DFT results

At the PBEsol level, ordered NiGe0.4Si0.6 (space group P4/mmm, #123) shows a theoretical density of 7.397 g/cm3, a nearest-neighbor distance averaged over all atoms of 2.428 Å, a lattice constant a of 2.826 Å, a c of 14.70 Å and a mean first-shell distance at the Ni site of 2.605 Å. According to PBE, ordered Ba0.5Sr0.5ZrO3 (space group P4/mmm, #123) has a theoretical density of 5.664 g/cm3, a nearest-neighbor distance averaged over all atoms of 2.261 Å, a lattice constant a of 4.194 Å, a c of 8.388 Å and an average nearest-neighbor distance at the 6-coordinate Zr site of 2.097 Å. According to r²SCAN, Co1 O3 Sn1 (space group R-3, #148) has a theoretical density of 6.587 g/cm3, a nearest-neighbor distance averaged over all atoms of 2.042 Å, a lattice constant a of 5.304 Å, a c of 14.01 Å and an average nearest-neighbor distance at the 6-coordinate Co site of 2.139 Å. At the PBE level, TiMoN2 (space group P-3m1) shows a theoretical density of 7.214 g/cm3, a nearest-neighbor distance averaged over all atoms of 2.146 Å, a lattice constant a of 2.864 Å, a c of 5.569 Å and an average nearest-neighbor distance at the 6-coordinate Ti site of 2.131 Å. According to PBE, In3Na5O4 (space group Pmm2) has a theoretical density of 3.857 g/cm3, a nearest-neighbor distance averaged over all atoms of 2.270 Å, a lattice constant a of 3.524 Å, a lattice constant b of 7.839 Å, a c of 8.157 Å and an average nearest-neighbor distance at the 2-coordinate Na site of 2.338 Å. At the PBEsol level, MgCdZn2O4 (space group P3m1) (P3m1 order with 10% unlike pairs) shows a theoretical density of 5.344 g/cm3, a nearest-neighbor distance averaged over all atoms of 1.991 Å, a lattice constant a of 3.311 Å and a c of 21.70 Å. According to rVV10, ordered MoSe0.25Te1.75 (space group Pm, #6) has a theoretical density of 7.229 g/cm3, a nearest-neighbor distance averaged over all atoms of 2.717 Å, a lattice constant a of 6.176 Å, a lattice constant b of 3.567 Å, a c of 14.14 Å and a β (conventional cell) of 90.04 °. According to LDA, O6 Sn1 Sr1 Ti2 (space group Fm-3m, #225) has a theoretical density of 5.719 g/cm3, a nearest-neighbor distance averaged over all atoms of 2.093 Å, a lattice constant a of 7.732 Å and an average nearest-neighbor distance at the 12-coordinate Sn site of 2.734 Å. According to PBE, As2 Ga3 N1 (space group I-4m2, #119) has a theoretical density of 5.385 g/cm3, a nearest-neighbor distance averaged over all atoms of 2.278 Å, a lattice constant a of 3.803 Å, a c of 15.90 Å and a mean first-shell distance at the Ga site of 2.278 Å. According to PBEsol, Ta (space group Im-3m) has a theoretical density of 17.02 g/cm3, a nearest-neighbor distance averaged over all atoms of 2.841 Å, a lattice constant a of 3.281 Å and an average nearest-neighbor distance at the 8-coordinate Ta site of 2.841 Å. As measured, it has a density of 16600 kg/m³ (at STP) and a = 3.3 Å (bcc, 298 K). According to PBE, VGe2 (space group Pnma) has a theoretical density of 6.977 g/cm3, a nearest-neighbor distance averaged over all atoms of 2.578 Å, a lattice constant a of 6.336 Å, a lattice constant b of 3.433 Å, a c of 8.587 Å and an average nearest-neighbor distance at the 9-coordinate V site of 2.661 Å. According to PBE, Hf1 O8 W3 (space group C2/m, #12) has a theoretical density of 10.15 g/cm3, a nearest-neighbor distance averaged over all atoms of 1.998 Å, a lattice constant a of 9.974 Å, a lattice constant b of 5.644 Å, a c of 4.990 Å and a β (conventional cell) of 90.61 °.